DFT results

Mo3ReTe8 (Pmm2), neutral Mo vacancy (site 3 of 3), 24-atom cell
functional: rVV10
density of states N(E) averaged over approximately EF ± 0.4 eV: 0.569 states/eV per atom

HfSn₂Te₃Se₃, 2D form
functional: DFT-PBEsol
density of states N(E) averaged over approximately EF ± 0.4 eV: 0.282 states/eV per atom
mixing enthalpy ΔH_mix with respect to HfSn₂Se₆ and HfSn₂Te₆ in the same 2D structure: -3.631 meV per atom

rock-salt InN (Fm-3m), Si substituting for N, 25% Si
functional: DFT-r2SCAN
remark: doubtful
density of states N(E) averaged over approximately EF ± 0.4 eV: 0.449 states/eV per atom

Cu₄TiP₂As₂ (P4/mmm, tetragonal), neutral Ti vacancy, supercell of 36 atoms
functional: DFT-r2SCAN
density of states N(E) averaged over approximately EF ± 0.4 eV: 0.363 states/eV per atom

PdTeSe (P3m1, trigonal), neutral interstitial H, supercell of 27 atoms
functional: DFT-PBE
density of states N(E) averaged over approximately EF ± 0.4 eV: 0.417 states/eV per atom

ordered W₀.₂₅Mo₀.₇₅Te₂ (Pm, monoclinic)
functional: SCAN
density of states N(E) averaged over approximately EF ± 0.4 eV: 0.297 states/eV per atom

TaMoS₂Se₂ (P3m1, trigonal), neutral antisite Se on the S sublattice (next to 3 Ta), supercell of 24 atoms
functional: PBE+D3(BJ)
remark: doubtful
density of states N(E) averaged over approximately EF ± 0.4 eV: 0.350 states/eV per atom

Ti8CN7 (Cmmm), P substituting for N (site 1 of 3), 14.3% P
functional: WC
density of states N(E) averaged over approximately EF ± 0.4 eV: 0.418 states/eV per atom

In3GaN3As (Pm), Cd substituting for In (next to 3 N), 8.33% Cd
functional: DFT-r2SCAN
remark: doubtful: the cells may differ in a second way, such as a distortion that only some of them made, so their differences needn't come from the stated change
density of states N(E) averaged over approximately EF ± 0.4 eV: 0.092 states/eV per atom

Ge₂SiC (P4̄m2, tetragonal)
functional: GFN1-xTB (tight binding)
density of states N(E) averaged over approximately EF ± 0.4 eV: 0.145 states/eV per atom

Nb₃Cl₈ (P3̄m1, trigonal)
functional: DFT-PBE
remark: doubtful
density of states N(E) averaged over approximately EF ± 0.4 eV: 0.251 states/eV per atom

Pt₂Pd₆SiGe₇ (Cm, monoclinic)
functional: DFT-r2SCAN
density of states N(E) averaged over approximately EF ± 0.4 eV: 0.269 states/eV per atom
mixing energy relative to PtPd₃Si₄ and PtPd₃Ge₄ in the Cmc21 structure: 2.683 meV per atom

B2 CoAl (Pm-3m), neutral O interstitial, 32-atom cell
functional: DFT-PBE
density of states N(E) averaged over approximately EF ± 0.4 eV: 0.440 states/eV per atom

CSi₂ (P3m1, trigonal), neutral C vacancy (site 2 of 2), supercell of 24 atoms
functional: GFN1-xTB (tight binding)
density of states N(E) averaged over approximately EF ± 0.4 eV: 0.164 states/eV per atom

Ga3NPAs (P3m1), Si substituting for P, 1 in 4
functional: DFT (LDA)
density of states N(E) averaged over approximately EF ± 0.4 eV: 0.139 states/eV per atom

Li₂MgBi (P4/mmm, tetragonal)
functional: DFT-r2SCAN
density of states N(E) averaged over approximately EF ± 0.4 eV: 0.220 states/eV per atom